Simulation summary

[DFT (r2SCAN)] Ca2InSi2 [P4/mbm, no. 127]: interband part of Im ε(ω) at a photon energy of 0.5 eV = 18, interband part of Im ε(ω) at a photon energy of 0.75 eV = 27, interband part of Im ε(ω) at a photon energy of 1 eV = 22, interband part of Im ε(ω) at a photon energy of 1.25 eV = 25, interband part of Im ε(ω) at a photon energy of 1.5 eV = 22, interband part of Im ε(ω) at a photon energy of 2 eV = 14
[DFT (r2SCAN)] Sr3Ru2Ge7 [Cmmm, no. 65]: Sr-4d N(E_F) per eV per Sr atom = 0.32, Ru-4d N(E_F) per eV per Ru atom = 0.75, Ge-4s N(E_F) per eV per Ge atom = 0.065, Ge-4p N(E_F) per eV per Ge atom = 0.38
[DFT (r2SCAN)] MgFePd6 [P4/mmm, no. 123]: net magnetization = 0.46 T, spin polarisation at the Fermi level = -37 %
[DFT (r2SCAN)] MgIn3Sn4 [P4/mmm]: mean atoms-in-molecules (AIM) charge on Mg = 1.46 e, mean atoms-in-molecules (AIM) charge on In = 0.13 e, mean atoms-in-molecules (AIM) charge on Sn = -0.46 e
[r2SCAN+rVV10] CuH3IO6·H2O [P212121, no. 19]: bulk-to-shear modulus ratio = 1.77, P-wave velocity V_P = 4.69 km s⁻¹, sound velocity v_T (shear mode) = 2.66 km s⁻¹, average sound speed v_avg = 2.96 km s⁻¹, Θ_D = 422 K, theoretical minimum κ_L = 1.3 W/m-K
[r2SCAN shifted to the HSE06 gap+SOC] ordered Ba0.2Sr0.8Te [I4/mmm, no. 139]: ordinary refractive index at 589 nm = 2.53, n_c(589 nm) = 2.52
[DFT (r2SCAN)] rhombohedral Ni3Se2 [R32, no. 155]: bare conduction-electron plasma energy E_p = 3.30 eV, lowest plasmon energy = 3.53 eV, energy width of the transparent range above the plasmon = 0.00 eV, plasmonic figure of merit −ε′/ε″ at 633 nm = 0.52, fraction of incident sunlight absorbed by an opaque specimen = 38 %, VLT (10 nm film) = 32 %
[DFT (r2SCAN)] Sr2WN3 [P-1, no. 2]: elastic shear modulus = 39.6 GPa, Young modulus = 103 GPa, Poisson's ratio = 0.30, ρ = 6.42 g/cm^3, bulk modulus under hydrostatic loading = 86.3 GPa, universal elastic anisotropy index = 0.56
[DFT (r2SCAN)] BaIn2Sn2 [I4/mmm, no. 139]: optical reflectivity R at 450 nm = 60 %, optical reflectivity R at 550 nm = 58 %, optical reflectivity R at 633 nm = 56 %, optical reflectivity R at 650 nm = 57 %
[r2SCAN+rVV10] C18H34CoN4O14 [P-1, no. 2]: elastic constant C44 = 10.1 GPa, elastic constant C55 = 6.0 GPa, elastic constant C66 = 6.4 GPa, elastic constant C14 = -1.5 GPa, elastic constant C15 = -0.8 GPa, elastic constant C16 = -1.4 GPa
[DFT (r2SCAN)] TiTa3W4 [Immm, no. 71]: CIELAB lightness = 78, CIE a* = 1, CIELAB b* = 2, chroma C* = 2
[r2SCAN+U] CoPtTeO6 [P42nm]: per-atom electron population of the occupied Co(3d) states = 7.1, normalized first moment of the occupied Co 3d projected density of states about the VBM = -2.50 eV, per-atom electron population of the occupied Pt(5d) states = 7.6, normalized first moment of the occupied Pt 5d projected density of states about the VBM = -3.89 eV, per-atom electron population of the occupied Te(5s) states = 0.8, normalized first moment of the occupied Te 5s projected density of states about the VBM = -10.79 eV
[r2SCAN+rVV10] C16H18N2O [P-1, no. 2]: bulk-to-shear modulus ratio = 2.05, P-wave velocity V_P = 3.62 km s⁻¹, sound velocity v_T (shear mode) = 1.97 km s⁻¹, average sound speed v_avg = 2.20 km s⁻¹, Θ_D = 315 K, theoretical minimum κ_L = 0.97 W/m-K
[DFT (r2SCAN)] Mo2Ru3Ga [P4/mmm, no. 123], Ru-99 Moessbauer spectrometry: ⟨δ⟩ relative to Ru metal = -0.13 mm/s
[DFT (r2SCAN)] Hf2TiPd2Al5 [P4/mbm, no. 127]: Pd–Al nearest-neighbor distance = 2.54 Å, Hf–Pd nearest-neighbor distance = 2.59 Å, Ti–Al nearest-neighbor distance = 2.81 Å
[DFT (r2SCAN)] CsRbK2V2O7 [C2/m, no. 12]: E_f = -2.4 eV/atom